Ti substitutional at the Hf site of freestanding single-layer 1T-HfS₂ / hybrid DFT (HSE06) (remark: the defect holds the carrier little better than the perfect sheet does; such values missed their lab check) / transition level above valence band (+2/0) -0.13 eV / transition level below conduction band (+2/0) 2.32 eV / transition level relative to the vacuum level (+2/0) -7.19 eV
MoSi₂ (space group No. 139), free-standing [001] NW (diameter 1.02 nm), 48 atoms per repeat, as Mo16Si32 / DFT (r2SCAN) / density of states at the Fermi level 0.259 states/(eV atom)
gaseous CFBr3, name: tribromofluoromethane / ωB97X-D3(BJ) / Hirshfeld charge on the C atom 0.05 e / Hirshfeld charge on the F atom -0.06 e / Hirshfeld charge on each Br atom 0.00 e
defect of charge +2 consisting of holes self-trapped as a peroxide in an amorphous oxide of indium, gallium and zinc in the atomic ratio 10:1:1, on atoms within a few Å of an O site at the top of the valence band, originally bonded to Zn at 1.99 Å, In at 2.00 Å, In at 2.05 Å / HISS (remark: a learned potential made the glass; not checked against measurements, and a related check on crystals missed; one site in one model; includes a lasting rearrangement of the glass) / transition level below conduction band (+2/0) 1.69 eV / transition level above valence band (+2/0) 1.31 eV
Ge (space group No. 227), in uniaxial strain normal to (100), lateral lattice held / DFT (r2SCAN) / volume change (at 36% tensile strain) 36.0 % / volume change (at 39% tensile strain) 39.0 %
gas-phase electron-impact dissociative ionization SiCl(OSiH₃) + e⁻ → SiH₃O⁺ (rearranged) + SiCl + 2e⁻ / B2GP-PLYP-D3(BJ)//ωB97X-D3(BJ) (remark: not checked against measurements) / thermochemical threshold energy at 0 K 11.63 eV
gaseous GaCl(NEt2), name: chloro(diethylamido)gallium / ωB97M-V//ωB97X-D3(BJ) / Ga 4s share of the extra electron's orbital in the relaxed anion 42 % / Ga 4p share of the extra electron's orbital in the relaxed anion 24 % / Cl 3p share of the extra electron's orbital in the relaxed anion 14 % / N 2p share of the extra electron's orbital in the relaxed anion 9 % / root-mean-square radius of the extra electron's orbital in the relaxed anion 2.0 Å
slab model of the tetragonal Hf₀.₅Zr₀.₅O₂ (101) surface (P42/nmc, free-standing, 5 cation layers), indexed on a 3.6 × 3.6 × 5.2 Å cell, Hf and Zr in alternate planes, with 1 H2O taken up on each face per 45 Å² cell / PBEsol on r²SCAN+rVV10 geometries (remark: not checked against measurements) / energy relative to the bulk monoclinic (P21/c) phase and free H2O at 0 K 282.1 meV per cation / energy of the crystal that it was cut from relative to the bulk monoclinic (P21/c) phase 106.6 meV per cation